DFT results

Compound & Space group & Case & Method & Remark & Surface energy σ [J m-2] \\
\hline
CaZnTaN3 & Cc & (110) surface & r2SCAN & may be polar & 1.66 \\